Calculated properties

| compound | case | theory | shortest Pt–Be bond length, q = -4 [Å] |
|---|---|---|---|
| alpha-beryllia | Pt_i defect | HSE06 | 2.02 |